Calculated properties

Crystal, Symmetry, System, measured, Method, Result
Ca2Rh3IrSn4, "P-4m2, tetragonal", Mössbauer hyperfine parameters of 193Ir, -, r²SCAN, Ir isomer shift δ (vs. Ir metal) -0.61 mm/s
Sc4AgZn2Ga, R-3m, -, -, r²SCAN, interband part of Im ε(ω) at a photon energy of 0.5 eV 28; interband part of Im ε(ω) at a photon energy of 0.75 eV 11; interband part of Im ε(ω) at a photon energy of 1 eV 12; interband part of Im ε(ω) at a photon energy of 1.25 eV 16; interband part of Im ε(ω) at a photon energy of 1.5 eV 17; interband part of Im ε(ω) at a photon energy of 2 eV 16
LiNiPa2S5, "Cmc21, orthorhombic", -, -, r²SCAN, magnetic moment 0.14 μ_B/atom
Cs3Ce2AgS6, C2/m, -, -, r²SCAN+rVV10, formation energy -1.62 eV/atom
Hf4CoGa, "P4/mcc, tetragonal", -, -, r²SCAN, calculated VBM–CBM gap 0.00 eV
NaHSe2, "P1, triclinic", -, -, r²SCAN, electron effective mass in a direction tilted 3 degrees from the a axis 0.13 m0; conduction-band effective mass 4° off the ac-plane normal 3.2 m0
AgIn2AsS2, I-4m2, -, -, HSE, calculated VBM–CBM gap 0.80 eV
Ca2Cu3O5, "Cmmm, orthorhombic", -, -, r²SCAN shifted to the HSE06 gap, photon energy at which the direct absorption coefficient reaches 1 μm⁻¹ 3.33 eV; calculated E_onset − Eg 0.56 eV; photon energy at which the direct absorption coefficient reaches 10 μm⁻¹ 3.33 eV; optical absorption coefficient for vertical transitions at a wavelength of 589 nm 0.00 per μm; maximum theoretical PV efficiency for a 0.5-micrometer-thick absorber (direct absorption only) 1.7 %
ZrTe2, "P63mc, hexagonal", -, -, r²SCAN+rVV10, atomic volume 31.6 A^3/atom
LaRu2Ge2B, "P4/mmm, tetragonal", -, -, r²SCAN, real part ε1 of the complex permittivity for 633 nm light 5.1; Im(ε) at 633 nm 12
MgCrAu6, "P4/mmm, tetragonal", -, -, r²SCAN, ρλ along the worst axis 11.7 ×10⁻¹⁶ Ω m²; spin polarisation of the current -10 %
As2Te2Se, R-3m, -, "As2Te2Se (amorphous): optical gap 0.83 eV (298 K, glass; edge at 15% transmission, 0.178 cm thick (absorption about 8 cm-1), optical transmission)", HSE, calculated lowest direct bandgap 0.90 eV; calculated electronic band gap Eg with SOC included 0.63 eV; calculated minimum vertical band gap in the presence of SOC 0.67 eV